Relaxed structures from a DFT study of these cases:
- an In vacancy with added 3 H near the interface of amorphous HfO2 on amorphous In2O3
- an In vacancy near the interface of amorphous HfO2 on amorphous In2O3

They can include metastable forms and reference structures, such as a clean host or a free molecule. Learned potentials proposed many of the starting structures, and made any amorphous part.

A periodic cell (H3Hf40In51O158, charge +4), relaxed in r2SCAN:
252
Lattice="11 0 0 0 11 0 0 0 26.2338" pbc="T T T"
O 10.872 9.452 0.017
Hf 7.713 8.134 0.22
Hf 5.581 5.389 0.3
O 9.509 7.136 0.279
O 5.827 9.441 0.255
O 10.982 4.522 0.459
In 1.847 5.58 0.477
In 9.781 0.169 0.638
O 1.069 0.779 0.563
O 3.912 6.381 0.57
O 7.716 0.856 0.748
O 2.711 3.617 1
O 2.706 9.577 1.157
In 0.75 2.801 1.314
In 5.753 0.3 1.418
In 4.332 8.269 1.355
O 3.803 1.229 1.623
O 8.638 9.333 1.701
O 6.566 7.255 1.763
O 9.897 1.918 1.896
In 10.667 8.32 1.897
In 7.937 2.814 2.038
O 1.413 7.093 2.039
O 5.638 4.521 2.076
In 2.124 0.127 2.458
O 6.148 1.942 2.713
In 4.242 3.007 2.743
O 8.355 4.722 2.84
O 1.062 4.888 2.954
O 0.21 10.157 3.071
O 1.373 1.992 3.238
O 5.618 10.108 3.234
O 4.209 7.533 3.345
In 7.403 9.011 3.343
In 6.637 5.815 3.376
In 10.138 5.334 3.632
O 9.966 7.454 3.728
In 2.441 6.437 3.791
In 10.322 1.434 3.914
O 8.297 2.013 4.177
O 3.567 4.476 4.182
O 2.646 10.604 4.523
In 6.391 0.881 4.643
In 1.649 3.599 4.639
O 7.102 7.415 4.644
O 4.395 1.96 4.709
O 10.496 3.461 4.771
In 4.203 9.078 4.78
O 7.922 10.304 4.935
In 0.791 9.611 5.049
O 6.515 4.789 5.298
O 2.242 8.059 5.258
O 1.402 5.576 5.602
In 9.008 7.582 5.649
O 10.734 0.516 5.714
In 8.36 3.498 5.677
O 9.238 5.521 5.711
In 4.862 3.609 5.906
O 5.093 10.606 6.09
In 3.253 0.846 6.191
O 6.747 2.233 6.366
O 1.908 2.572 6.406
O 10.358 8.95 6.504
O 4.673 7.854 6.565
In 6.196 6.362 6.688
In 8.997 10.627 6.672
In 10.885 4.968 6.971
In 2.731 6.74 6.967
O 4.358 5.214 7.233
O 7.531 7.988 7.248
In 0.409 1.683 7.543
O 9.691 3.238 7.506
O 4.234 2.288 7.6
O 1.919 10.977 7.685
In 5.696 9.32 7.776
In 6.038 1.316 8.145
O 1.702 5.053 8.195
O 10.348 6.548 8.221
O 7.453 10.698 8.159
O 10.161 0.252 8.39
O 7.375 5.471 8.463
O 1.769 7.803 8.487
In 3.133 3.691 8.645
In 0.522 9.458 8.582
In 8.597 7.307 8.926
O 4.727 10.815 8.929
O 1.57 2.283 9.363
In 8.571 3.743 9.369
O 5.463 7.827 9.359
O 6.747 2.686 9.467
In 2.877 0.477 9.666
In 0.901 6.168 9.733
O 9.673 9.029 9.682
In 8.718 0.069 9.96
In 6.018 5.768 9.996
O 10.318 4.619 10.134
O 4.39 4.403 10.19
H 5.782 8.23 10.181
H 3.678 7.511 10.317
O 1.5 10.117 10.456
O 9.373 2.018 10.668
O 6.718 0.258 10.924
O 2.978 7.152 10.891
O 7.942 7.224 10.901
In 0.363 2.984 11.011
O 3.715 1.652 11.227
In 5.494 2.785 11.172
O 7.363 4.34 11.399
O 0.348 7.209 11.421
O 1.684 4.75 11.531
In 9.578 8.31 11.741
O 5.503 6.379 11.883
In 1.846 8.669 11.876
O 8.928 10.318 12.017
O 6.759 1.165 12.084
In 3.644 5.432 12.062
In 8.394 2.822 12.45
H 5.261 9.058 12.416
O 0.889 1.619 12.669
In 7.438 6.13 12.692
In 0.096 5.602 12.844
O 10.245 3.746 12.893
O 4.56 3.636 13.012
In 2.926 2.277 13.103
In 10.482 0.045 13.242
O 5.786 8.951 13.218
O 0.156 9.099 13.248
O 9.355 6.897 13.349
In 7.274 10.386 13.337
O 3.115 8.975 13.465
O 9.218 1.565 13.958
O 7.075 3.255 14.113
O 1.653 3.833 14.185
O 3.932 6.017 14.178
O 3.631 0.961 14.546
Hf 0.105 2.65 14.606
O 6.74 5.867 14.611
O 0.712 6.387 14.675
O 8.715 9.332 14.661
Hf 4.429 8.062 14.808
In 2.213 10.381 14.78
Hf 5.397 4.259 14.867
O 6.865 0.387 15.123
O 0.499 0.555 15.081
Hf 10.381 8.031 15.114
Hf 2.362 5.458 15.507
Hf 7.938 2.203 15.649
O 9.631 3.625 15.624
O 6.159 8.336 15.733
O 1.171 8.792 15.681
O 3.575 3.826 15.901
O 3.829 9.718 16.036
Hf 4.881 0.62 16.192
O 9.211 6.519 16.244
O 5.892 2.587 16.297
O 3.277 7.162 16.313
Hf 7.142 6.789 16.465
Hf 8.069 10.059 16.499
O 9.139 0.804 16.563
O 0.856 2.461 16.59
O 5.682 5.319 16.73
O 10.006 9.297 16.869
Hf 9.39 4.728 17.297
Hf 0.083 0.775 17.401
O 1.707 5.04 17.354
Hf 2.199 8.501 17.41
O 6.208 10.667 17.426
O 8.042 3.217 17.494
O 3.619 1.151 17.6
Hf 2.549 3.109 17.665
O 7.775 8.349 17.732
O 1.485 10.393 17.852
Hf 6.241 3.963 18.047
O 0.62 7.464 18.152
O 7.652 5.6 18.251
O 4.38 3.422 18.552
O 10.593 4.433 18.799
Hf 9.876 8.597 18.813
O 8.455 10.355 18.789
O 1.48 1.66 18.932
O 10.066 1.524 19.034
Hf 6.534 9.653 19.115
O 3.15 9.025 19.181
Hf 2.9 0.129 19.383
Hf 1.186 5.801 19.397
O 5.82 7.816 19.378
O 2.11 3.873 19.639
O 3.122 6.26 19.561
O 9.037 7.176 19.911
O 4.944 10.709 19.89
Hf 0.214 2.899 20.142
O 6.113 4.45 20.097
Hf 7.125 6.38 20.241
O 10.478 9.856 20.242
Hf 8.918 0.566 20.427
Hf 4.071 3.638 20.527
Hf 4.01 7.65 20.51
O 7.186 1.767 20.585
O 0.5 7.373 20.682
O 3.645 1.673 20.781
O 7.173 10.2 21.044
O 0.269 4.871 21.205
O 1.906 10.721 21.198
O 9.566 2.444 21.341
O 8.42 5.098 21.29
Hf 5.608 0.745 21.534
O 5.46 6.636 21.525
Hf 0.827 9.072 21.74
Hf 7.443 3.452 21.837
Hf 9.879 6.493 21.855
O 1.074 2.428 21.996
O 3.182 4.696 21.984
O 7.791 7.542 22.013
O 2.775 8.045 22.049
O 5.356 2.822 22.148
O 9.315 0.08 22.37
O 9.999 8.485 22.649
O 4.24 10.883 22.724
Hf 2.462 1.028 22.821
Hf 8.031 9.523 22.882
Hf 1.312 4.385 23.027
O 6.459 4.748 23.214
O 0.663 6.424 23.214
Hf 10.22 1.739 23.292
Hf 6.469 6.769 23.401
O 6.764 0.287 23.505
O 8.209 2.728 23.509
Hf 4.436 4.351 23.599
O 6.155 8.796 23.651
O 0.811 0.546 23.829
O 2.982 2.782 23.815
O 1.149 8.992 23.835
O 9.22 6.241 23.922
O 10.756 3.607 24.033
O 4.55 6.389 23.984
Hf 2.628 7.282 23.994
O 2.491 5.183 24.523
Hf 5.027 10.277 24.531
Hf 10.451 7.848 24.695
O 8.582 9 24.808
O 3.143 0.389 24.877
O 9.354 1.079 25.032
O 3.514 8.866 24.951
Hf 7.427 1.737 25.097
In 9.401 4.705 25.355
O 4.971 3.823 25.495
O 6.865 6.544 25.465
O 5.488 1.083 25.597
O 1.259 7.29 25.61
Hf 1.772 10.062 25.55
In 3.562 2.189 25.885
O 7.813 3.566 26.175

A periodic cell (H3Hf40In51O158), relaxed in r2SCAN:
252
Lattice="11 0 0 0 11 0 0 0 26.2338" pbc="T T T"
O 10.882 9.495 0.015
O 9.531 7.136 0.242
Hf 7.724 8.144 0.214
Hf 5.628 5.454 0.349
O 5.846 9.457 0.256
O 0.029 4.583 0.404
In 1.836 5.711 0.544
O 3.938 6.43 0.522
In 9.854 0.253 0.615
O 1.083 0.836 0.572
O 7.748 0.872 0.734
O 2.744 3.688 1
O 2.8 9.674 1.111
In 5.752 0.337 1.395
In 4.323 8.285 1.392
In 0.785 2.942 1.453
O 3.8 1.269 1.595
O 6.57 7.16 1.663
O 8.679 9.322 1.674
O 9.925 1.997 1.875
In 10.725 8.318 1.911
In 7.955 2.878 2.074
O 5.618 4.589 2.13
O 1.515 7.241 2.062
In 2.137 0.154 2.45
O 6.123 2.011 2.636
In 4.2 3.06 2.711
O 1.043 4.76 2.928
O 8.31 4.72 3.093
O 0.209 10.185 3.075
O 5.658 10.138 3.212
O 1.403 1.958 3.304
In 7.515 9.13 3.348
O 4.278 7.483 3.357
In 6.55 5.919 3.469
In 10.207 5.344 3.727
In 2.383 6.413 3.763
O 10.01 7.455 3.764
In 10.314 1.394 3.892
O 8.277 1.956 4.084
O 3.517 4.499 4.194
O 2.7 10.549 4.482
In 6.37 0.925 4.559
O 4.373 1.98 4.636
O 7.17 7.556 4.57
O 10.435 3.388 4.718
In 1.573 3.608 4.717
In 4.257 9.039 4.804
O 7.915 10.396 4.937
In 0.821 9.578 5.049
O 2.256 8.022 5.22
O 6.475 4.977 5.413
In 8.379 3.548 5.532
O 1.25 5.566 5.612
O 10.744 0.458 5.687
In 8.96 7.495 5.705
In 4.847 3.688 5.804
O 9.306 5.474 5.837
In 3.233 0.85 6.122
O 5.123 10.667 6.133
O 6.733 2.366 6.202
O 1.863 2.557 6.484
O 10.349 8.891 6.457
O 4.668 7.893 6.557
In 9.012 10.577 6.651
In 2.678 6.697 6.925
In 6.044 6.312 7.104
O 4.247 5.164 7.224
In 10.799 4.947 7.291
O 7.562 7.854 7.312
O 4.262 2.302 7.43
O 9.635 3.04 7.394
In 0.364 1.533 7.54
O 1.922 10.87 7.552
In 6.045 1.342 7.854
In 5.71 9.31 7.86
O 7.415 10.731 8.047
O 1.724 5.05 8.18
O 10.158 0.045 8.4
O 10.347 6.7 8.366
In 2.996 3.507 8.533
O 1.877 7.787 8.473
O 7.345 5.207 8.602
In 0.297 9.082 8.565
O 4.741 10.923 8.982
In 8.45 7.074 9.07
O 5.673 7.564 9.091
In 8.688 3.467 9.313
O 1.538 2.071 9.369
In 2.654 0.187 9.564
O 6.669 2.423 9.556
O 10.53 4.362 9.676
H 4.913 7.461 9.69
O 9.512 8.864 9.74
In 1.174 6.143 9.85
In 8.662 10.853 9.979
O 4.074 3.991 10.213
In 6.033 4.548 10.17
O 1.327 9.851 10.439
O 9.337 1.855 10.636
In 5.621 0.841 10.819
O 2.965 6.968 10.943
O 6.837 10.149 10.89
In 0.33 2.916 10.999
H 7.112 8.133 10.983
O 7.778 7.423 11.11
O 3.622 0.909 11.319
O 7.882 4.408 11.262
O 1.579 4.614 11.548
O 0.268 7.086 11.466
O 5.611 5.828 11.756
In 9.646 8.322 11.849
In 1.94 8.475 11.893
In 3.605 5.272 11.975
O 9.123 10.353 12.058
In 8.264 2.726 12.423
H 5.411 8.905 12.395
O 6.673 1.38 12.511
O 0.968 1.63 12.715
O 10.199 3.664 12.817
In 7.42 5.976 12.771
In 3.064 2.066 12.934
In 0.088 5.514 12.942
O 4.357 3.597 13.181
O 5.864 8.852 13.246
In 7.271 10.457 13.17
In 10.549 0.044 13.316
O 0.225 9.054 13.315
O 9.3 6.822 13.361
O 3.181 8.88 13.523
O 9.224 1.596 13.991
O 3.839 6.019 14.145
O 7.188 3.704 14.211
O 1.464 4.039 14.273
O 3.646 0.913 14.552
Hf 0.108 2.67 14.594
O 6.367 6.282 14.582
O 8.738 9.374 14.644
O 0.658 6.492 14.717
Hf 5.278 4.357 14.823
Hf 4.578 7.954 14.777
In 2.267 10.322 14.758
O 6.876 0.405 15.127
O 0.552 0.55 15.114
Hf 10.393 8.095 15.137
Hf 2.303 5.53 15.509
Hf 7.905 2.266 15.575
O 9.666 3.669 15.629
O 1.183 8.833 15.737
O 3.519 3.899 15.946
O 6.198 8.516 15.874
O 3.837 9.723 16.099
Hf 4.897 0.613 16.181
O 5.856 2.625 16.225
O 9.146 6.549 16.223
O 3.337 7.175 16.329
Hf 7.122 6.884 16.497
Hf 8.053 10.115 16.464
O 9.12 0.876 16.559
O 0.86 2.465 16.599
O 5.694 5.363 16.728
O 10.016 9.392 16.881
Hf 9.375 4.758 17.274
Hf 0.069 0.782 17.387
O 8.021 3.252 17.448
O 1.658 5.083 17.372
Hf 2.282 8.55 17.391
O 6.238 10.765 17.474
O 3.626 1.185 17.597
Hf 2.536 3.154 17.65
O 7.83 8.402 17.771
O 1.478 10.419 17.904
Hf 6.225 3.988 18.008
O 0.639 7.519 18.124
O 7.642 5.631 18.254
O 4.377 3.448 18.551
O 10.565 4.475 18.797
Hf 9.913 8.65 18.814
O 8.473 10.416 18.803
O 1.484 1.701 18.95
O 10.071 1.576 19.032
Hf 6.564 9.704 19.117
O 3.177 9.077 19.194
O 5.829 7.86 19.347
Hf 2.909 0.183 19.367
Hf 1.177 5.856 19.365
O 3.117 6.314 19.541
O 2.111 3.927 19.633
O 9.05 7.219 19.896
O 4.959 10.753 19.901
Hf 0.223 2.952 20.129
O 6.116 4.479 20.079
Hf 7.139 6.418 20.212
O 10.482 9.923 20.254
Hf 8.935 0.614 20.425
Hf 4.079 3.679 20.524
Hf 4.02 7.691 20.495
O 7.196 1.813 20.588
O 0.495 7.443 20.646
O 3.654 1.719 20.784
O 7.183 10.25 21.052
O 0.273 4.932 21.186
O 1.92 10.771 21.203
O 9.572 2.503 21.338
O 8.42 5.148 21.283
Hf 5.619 0.789 21.535
O 5.478 6.676 21.49
Hf 0.843 9.119 21.727
Hf 7.442 3.501 21.831
Hf 9.892 6.547 21.839
O 1.084 2.49 21.99
O 3.19 4.736 21.978
O 7.8 7.603 21.992
O 2.781 8.086 22.027
O 5.365 2.862 22.147
O 9.32 0.139 22.375
O 10.012 8.54 22.638
O 4.254 10.935 22.727
Hf 2.465 1.077 22.822
Hf 8.048 9.571 22.884
Hf 1.311 4.46 23.019
O 6.452 4.798 23.189
O 0.654 6.477 23.206
Hf 10.227 1.806 23.283
Hf 6.479 6.817 23.373
O 6.784 0.332 23.516
O 8.197 2.783 23.511
Hf 4.435 4.41 23.619
O 6.163 8.846 23.63
O 0.807 0.617 23.817
O 2.994 2.83 23.819
O 1.164 9.058 23.811
O 9.218 6.29 23.89
O 4.552 6.453 23.932
O 10.743 3.679 24.002
Hf 2.63 7.327 23.987
O 2.501 5.241 24.508
Hf 5.036 10.316 24.531
Hf 10.482 7.884 24.678
O 8.591 9.024 24.798
O 3.142 0.433 24.864
O 3.539 8.916 24.908
O 9.365 1.145 25.018
Hf 7.438 1.79 25.114
In 9.42 4.787 25.36
O 6.885 6.569 25.412
O 4.999 3.883 25.504
O 5.496 1.127 25.59
O 1.301 7.398 25.598
Hf 1.795 10.085 25.569
In 3.55 2.24 25.884
O 7.84 3.63 26.209

A periodic cell (H3Hf40In51O158, charge +3, net moment 1 μB), relaxed in r2SCAN:
252
Lattice="11 0 0 0 11 0 0 0 26.2338" pbc="T T T"
O 10.901 9.507 0.013
Hf 5.431 5.495 0.196
Hf 7.738 8.212 0.237
O 5.855 9.507 0.245
O 9.528 7.205 0.292
O 10.959 4.574 0.405
In 9.826 0.24 0.619
O 1.099 0.847 0.552
O 3.811 6.523 0.587
O 7.733 0.9 0.731
In 1.727 5.732 0.697
O 2.722 3.712 0.98
O 2.809 9.694 1.142
In 5.746 0.383 1.38
In 0.77 2.902 1.363
In 4.372 8.35 1.445
O 3.797 1.304 1.585
O 8.676 9.429 1.694
O 6.577 7.456 1.84
O 9.923 1.995 1.866
In 10.662 8.399 1.934
In 7.959 2.875 2.007
O 5.581 4.699 2.007
O 1.415 7.315 2.15
In 2.149 0.175 2.465
O 6.119 2.082 2.63
In 4.219 3.115 2.656
O 1.009 4.813 2.882
O 8.252 4.687 3.142
O 0.196 10.243 3.098
O 5.614 10.2 3.23
O 1.372 1.985 3.272
In 7.414 9.07 3.32
In 6.492 5.955 3.41
O 4.247 7.521 3.414
In 10.159 5.411 3.645
O 9.841 7.506 3.735
In 2.378 6.477 3.778
In 10.319 1.42 3.886
O 8.283 1.931 4.068
O 3.517 4.521 4.15
In 6.366 0.933 4.535
O 2.667 10.574 4.517
O 4.361 1.974 4.623
In 1.586 3.626 4.62
O 7.001 7.552 4.672
O 10.427 3.47 4.772
In 4.227 9.065 4.861
O 7.84 10.321 4.977
In 0.772 9.596 5.051
O 6.414 4.943 5.343
O 2.227 8.069 5.273
In 8.297 3.613 5.396
O 1.286 5.596 5.556
O 10.719 0.489 5.701
In 8.844 7.595 5.684
In 4.792 3.678 5.782
O 9.218 5.567 5.776
In 3.201 0.882 6.122
O 6.744 2.361 6.198
O 5.074 10.669 6.213
O 1.854 2.607 6.43
O 10.288 8.903 6.492
In 8.971 10.626 6.65
O 4.609 7.892 6.663
In 6.044 6.314 6.947
In 2.646 6.722 6.941
In 10.811 4.925 6.994
O 4.211 5.188 7.211
O 4.234 2.336 7.439
O 7.453 7.867 7.407
In 0.337 1.638 7.505
O 9.67 3.144 7.463
O 1.892 10.943 7.63
In 6.028 1.379 7.864
In 5.662 9.358 7.887
O 7.408 10.763 8.146
O 1.586 5.019 8.162
O 10.129 0.174 8.376
O 1.584 7.721 8.387
In 2.966 3.58 8.492
In 0.394 9.361 8.548
O 7.212 5.261 8.61
O 10.149 6.226 8.559
O 4.738 0.07 9.088
In 8.354 7.122 9.163
In 8.636 3.558 9.294
O 1.456 2.196 9.361
O 5.426 8.038 9.502
In 2.659 0.387 9.635
O 6.649 2.472 9.566
O 9.574 8.901 9.635
H 4.476 7.891 9.684
In 1.069 6.149 9.821
In 8.713 10.905 9.955
In 5.96 4.524 10.133
O 10.269 4.59 10.079
O 4.007 4.081 10.202
O 1.386 9.954 10.409
O 9.31 1.953 10.621
H 6.291 9.334 10.669
O 2.91 7.007 10.805
In 5.527 1.01 10.89
H 5.5 6.958 11.005
O 6.686 10.157 11.028
In 0.301 2.883 11.07
O 7.883 7.424 11.132
O 3.549 1.191 11.386
O 7.625 4.422 11.42
O 1.517 4.62 11.529
O 0.274 7.121 11.465
O 5.511 6.151 11.564
In 9.638 8.346 11.788
In 1.932 8.518 11.816
In 3.496 5.335 11.924
O 9.108 10.394 11.983
O 6.742 1.349 12.479
In 8.274 2.761 12.484
O 0.905 1.579 12.746
In 7.427 6.152 12.7
O 10.191 3.683 12.883
In 0.022 5.553 12.89
In 2.982 2.274 13.09
O 4.465 3.745 13.102
In 7.33 10.473 13.207
O 0.307 9.045 13.264
O 9.332 6.91 13.437
O 3.264 9.01 13.374
In 10.479 10.948 13.435
O 6.233 8.671 13.762
O 3.54 6.204 13.921
O 9.253 1.571 14.024
O 1.633 3.852 14.187
O 7.265 3.534 14.311
O 3.687 0.948 14.547
O 6.255 6.107 14.463
Hf 0.133 2.62 14.603
Hf 4.388 7.924 14.63
O 8.966 9.526 14.595
In 2.291 10.355 14.706
O 0.619 6.311 14.773
Hf 5.402 4.157 14.852
O 6.961 0.354 15.13
Hf 10.43 8.003 15.112
O 0.592 0.531 15.168
O 6.45 8.563 15.245
Hf 2.339 5.433 15.465
Hf 7.993 2.159 15.67
O 9.711 3.572 15.703
O 1.237 8.802 15.692
O 3.591 3.831 15.89
O 3.91 9.631 16.003
O 9.069 6.394 16.146
Hf 4.942 0.588 16.183
O 5.906 2.527 16.264
O 3.426 7.089 16.279
Hf 7.121 6.732 16.361
Hf 8.13 10.031 16.471
O 9.239 0.745 16.618
O 0.949 2.481 16.585
O 5.746 5.234 16.682
O 9.861 8.903 16.918
Hf 9.378 4.702 17.313
Hf 0.181 0.822 17.421
O 1.796 5.035 17.372
O 7.193 8.377 17.43
Hf 2.375 8.509 17.352
O 8.068 3.162 17.537
O 6.32 10.818 17.46
O 3.607 1.068 17.562
Hf 2.611 3.106 17.651
O 1.374 10.279 17.979
Hf 6.286 3.931 18.059
O 0.828 7.425 18.102
O 7.638 5.611 18.224
O 4.447 3.339 18.549
O 10.642 4.455 18.773
O 8.549 10.143 18.77
O 1.529 1.652 18.938
O 10.099 1.534 19.025
Hf 10.221 8.598 18.959
Hf 6.554 9.661 19.082
O 3.256 9.009 19.164
Hf 2.945 0.114 19.402
Hf 1.286 5.792 19.354
O 5.852 7.855 19.513
O 2.165 3.862 19.618
O 3.22 6.229 19.611
O 9.025 7.286 19.791
O 4.988 10.745 19.872
Hf 0.247 2.92 20.131
O 6.141 4.473 20.087
Hf 7.151 6.41 20.246
Hf 8.959 0.533 20.397
O 10.552 9.977 20.365
Hf 4.116 3.637 20.519
O 7.228 1.782 20.55
O 0.469 7.5 20.581
Hf 4.058 7.635 20.589
O 3.667 1.674 20.791
O 7.215 10.22 21.01
O 0.333 4.935 21.153
O 1.998 10.689 21.212
O 9.595 2.464 21.313
O 8.481 5.128 21.251
Hf 5.66 0.758 21.527
O 5.495 6.611 21.609
Hf 7.501 3.463 21.802
Hf 9.908 6.543 21.848
Hf 0.891 9.102 21.824
O 1.11 2.459 21.967
O 3.224 4.697 21.958
O 7.842 7.559 21.977
O 5.407 2.835 22.121
O 2.775 7.994 22.101
O 9.286 0.132 22.362
O 10.025 8.527 22.666
O 4.283 10.892 22.706
Hf 2.51 1.054 22.806
Hf 8.048 9.55 22.874
Hf 1.332 4.441 23.001
O 6.524 4.745 23.21
O 0.58 6.436 23.218
Hf 10.249 1.755 23.261
O 6.791 0.291 23.48
O 8.237 2.746 23.485
Hf 6.612 6.749 23.454
Hf 4.474 4.376 23.572
O 6.191 8.785 23.638
O 0.825 0.534 23.74
O 3.016 2.805 23.796
O 9.108 6.286 23.898
O 1.188 8.988 23.881
O 10.77 3.635 23.978
Hf 2.667 7.282 24.092
O 4.679 6.359 24.155
O 2.535 5.218 24.445
Hf 5.057 10.285 24.521
Hf 10.474 7.869 24.72
O 3.152 0.413 24.839
O 8.595 9.036 24.803
O 9.381 1.103 25.002
O 3.562 8.894 24.954
Hf 7.449 1.761 25.083
In 9.407 4.706 25.279
O 4.975 3.829 25.473
O 5.5 1.116 25.552
O 6.897 6.578 25.553
O 1.272 7.309 25.625
Hf 1.816 10.09 25.591
In 3.534 2.227 25.86
O 7.872 3.563 26.156

A periodic cell (H3Hf40In51O158, charge +2, net moment 2 μB), relaxed in r2SCAN:
252
Lattice="11 0 0 0 11 0 0 0 26.2338" pbc="T T T"
O 10.864 9.485 0.023
Hf 7.706 8.141 0.213
Hf 5.553 5.477 0.327
O 9.51 7.175 0.312
O 5.825 9.485 0.262
O 10.957 4.555 0.442
In 1.819 5.627 0.504
In 9.781 0.208 0.621
O 1.063 0.802 0.553
O 3.863 6.439 0.587
O 7.715 0.866 0.721
O 2.693 3.65 0.989
O 2.695 9.581 1.185
In 0.735 2.818 1.26
In 5.746 0.354 1.393
In 4.351 8.31 1.392
O 3.787 1.255 1.594
O 6.475 7.235 1.671
O 8.621 9.375 1.684
O 9.88 1.972 1.858
In 10.638 8.394 1.911
In 7.93 2.924 2.035
O 5.594 4.616 2.111
O 1.453 7.232 2.088
In 2.117 0.178 2.45
O 6.121 2.034 2.627
In 4.197 3.072 2.688
O 1.072 5.107 2.866
O 8.275 4.816 2.956
O 0.19 10.238 3.062
O 1.374 2.074 3.21
O 5.617 10.2 3.249
In 6.526 5.973 3.44
O 4.259 7.573 3.399
In 7.469 9.199 3.371
In 10.129 5.447 3.605
O 10.009 7.558 3.772
In 10.3 1.507 3.885
In 2.46 6.514 3.853
O 8.272 2.105 4.102
O 3.518 4.544 4.159
O 2.654 10.644 4.5
In 6.36 1.016 4.567
O 4.369 2.041 4.639
O 10.478 3.542 4.643
In 1.597 3.685 4.626
O 7.158 7.601 4.571
In 4.236 9.143 4.84
O 7.887 10.499 4.938
In 0.772 9.658 5.039
O 2.24 8.13 5.275
O 6.448 5.032 5.389
In 8.336 3.648 5.554
O 1.351 5.635 5.593
O 10.707 0.563 5.672
O 9.266 5.566 5.694
In 8.945 7.593 5.722
In 4.819 3.755 5.811
In 3.201 0.93 6.139
O 6.724 2.425 6.229
O 5.071 10.735 6.188
O 1.837 2.626 6.405
O 10.326 8.998 6.474
O 4.642 7.968 6.605
In 8.972 10.671 6.668
In 10.838 5.033 7.034
In 2.693 6.803 6.996
In 6.053 6.403 7.065
O 4.25 5.249 7.252
O 7.526 7.949 7.317
O 4.227 2.389 7.433
O 9.661 3.233 7.414
In 0.343 1.678 7.517
O 1.871 10.958 7.611
In 6.027 1.433 7.894
In 5.646 9.423 7.916
O 7.384 10.8 8.1
O 1.658 5.088 8.16
O 10.252 6.614 8.253
O 10.113 0.241 8.376
O 1.761 7.814 8.52
In 0.392 9.348 8.543
In 2.997 3.625 8.552
O 7.32 5.317 8.566
O 4.709 0.103 9.069
In 8.469 7.205 9.064
O 5.414 7.751 9.18
O 1.497 2.216 9.353
In 8.708 3.645 9.368
In 2.649 0.389 9.629
O 6.653 2.576 9.551
In 0.886 6.158 9.748
O 9.596 9.01 9.657
O 10.473 4.507 9.993
H 5.903 7.732 10.022
In 8.686 10.996 9.99
In 6.017 4.703 10.112
O 4.113 3.966 10.238
H 3.729 7.368 10.337
O 1.367 9.992 10.433
O 9.325 1.976 10.652
In 5.441 1.308 10.87
O 2.999 7.07 10.912
O 6.747 10.621 10.95
O 7.871 7.481 11.014
In 0.352 2.945 11.084
O 7.777 4.465 11.324
O 3.494 1.17 11.423
O 0.342 7.194 11.439
O 1.622 4.721 11.586
O 5.521 6.051 11.611
In 9.626 8.364 11.768
In 1.901 8.615 11.881
In 3.631 5.259 11.999
O 9.06 10.373 12.039
H 5.547 8.703 12.293
O 6.747 1.347 12.483
In 8.308 2.822 12.479
In 7.368 6.237 12.621
O 0.877 1.603 12.743
O 10.229 3.719 12.909
In 0.051 5.589 12.874
O 4.479 3.596 13.14
In 2.931 2.244 13.156
O 5.94 8.709 13.176
In 7.25 10.39 13.219
O 0.243 9.088 13.291
In 10.459 0.015 13.388
O 9.352 6.917 13.366
O 3.195 8.931 13.473
O 9.222 1.604 14.018
O 3.868 6.03 14.115
O 7.171 3.485 14.239
O 1.633 3.843 14.238
O 6.517 6.099 14.531
O 3.624 0.922 14.596
Hf 0.097 2.654 14.627
O 8.775 9.398 14.618
O 0.685 6.377 14.706
Hf 5.369 4.297 14.825
Hf 4.522 7.992 14.774
In 2.24 10.325 14.761
O 6.87 0.355 15.122
Hf 10.393 8.025 15.104
O 0.535 0.54 15.154
Hf 2.359 5.465 15.493
Hf 7.927 2.195 15.652
O 9.658 3.63 15.676
O 1.192 8.771 15.701
O 6.225 8.445 15.772
O 3.578 3.852 15.945
O 3.847 9.677 16.053
Hf 4.9 0.6 16.198
O 9.169 6.505 16.221
O 5.881 2.564 16.297
O 3.344 7.136 16.312
Hf 7.138 6.821 16.451
Hf 8.058 10.042 16.469
O 9.139 0.79 16.585
O 0.869 2.464 16.623
O 5.718 5.326 16.712
O 9.993 9.256 16.859
Hf 9.377 4.731 17.311
Hf 0.098 0.771 17.401
O 1.715 5.054 17.368
Hf 2.264 8.5 17.383
O 8.038 3.208 17.512
O 6.234 10.692 17.461
O 3.631 1.139 17.617
Hf 2.56 3.122 17.659
O 7.779 8.343 17.758
O 1.483 10.376 17.878
Hf 6.236 3.959 18.026
O 0.657 7.471 18.141
O 7.642 5.605 18.258
O 4.391 3.414 18.568
O 10.596 4.444 18.806
Hf 9.912 8.599 18.814
O 8.483 10.345 18.803
O 10.073 1.539 19.039
O 1.491 1.655 18.956
Hf 6.561 9.653 19.118
O 3.167 9.021 19.192
Hf 2.911 0.131 19.374
Hf 1.199 5.814 19.378
O 5.822 7.822 19.392
O 2.119 3.88 19.644
O 3.142 6.249 19.584
O 9.055 7.176 19.905
O 4.955 10.708 19.9
Hf 0.227 2.91 20.135
O 6.125 4.45 20.097
Hf 7.137 6.384 20.224
O 10.495 9.873 20.253
Hf 8.937 0.569 20.421
Hf 4.08 3.651 20.535
Hf 4.018 7.653 20.522
O 7.2 1.774 20.593
O 0.507 7.395 20.668
O 3.66 1.682 20.79
O 7.182 10.212 21.053
O 0.278 4.888 21.203
O 1.927 10.722 21.213
O 9.578 2.458 21.343
O 8.424 5.113 21.3
Hf 5.616 0.755 21.525
O 5.472 6.63 21.531
Hf 0.839 9.077 21.739
Hf 7.449 3.464 21.832
Hf 9.899 6.508 21.847
O 1.087 2.443 21.998
O 3.192 4.704 22.003
O 7.801 7.566 22.004
O 2.783 8.042 22.066
O 5.37 2.831 22.156
O 9.324 0.092 22.371
O 10.011 8.496 22.656
O 4.256 10.9 22.732
Hf 2.47 1.035 22.819
Hf 8.044 9.532 22.881
Hf 1.316 4.419 23.023
O 6.465 4.754 23.222
O 0.642 6.428 23.236
Hf 10.238 1.75 23.277
Hf 6.487 6.777 23.389
O 6.787 0.297 23.517
O 8.227 2.768 23.518
Hf 4.448 4.368 23.621
O 6.162 8.806 23.653
O 0.816 0.554 23.817
O 3.002 2.788 23.823
O 1.155 8.998 23.841
O 9.203 6.255 23.923
O 10.777 3.608 24.035
O 4.564 6.403 24.007
Hf 2.627 7.286 24.018
O 2.489 5.2 24.534
Hf 5.031 10.288 24.531
Hf 10.467 7.84 24.7
O 8.584 9 24.807
O 3.138 0.386 24.885
O 9.365 1.102 25.016
O 3.528 8.878 24.955
Hf 7.432 1.746 25.086
In 9.389 4.686 25.302
O 6.88 6.553 25.446
O 4.965 3.872 25.531
O 5.481 1.12 25.571
O 1.277 7.347 25.639
Hf 1.779 10.047 25.563
In 3.561 2.211 25.868
O 7.824 3.581 26.18
